With DSH, we obtain for AgRa2ReO6 (space group Fm-3m, no. 225) a theoretical minimum vertical band gap of 3.396 eV.
Calculations on ZrP2O6F2 (space group P-3m1, no. 164) with rev-vdW-DF2 yield a formation energy from the elements of -2.9 eV atom⁻¹.
With HSE06, we obtain for TaSiC2 (space group P-4m2, no. 115) a theoretical electronic band gap of 0.0 eV.
With LDA, we obtain for ZrRuMnAl (space group F-43m, no. 216) a volume of 14 Å3/atom.